Computed values

BaCu2In (space group R-3m) by DFT-r2SCAN -> enthalpy of formation -0.2 eV atom⁻¹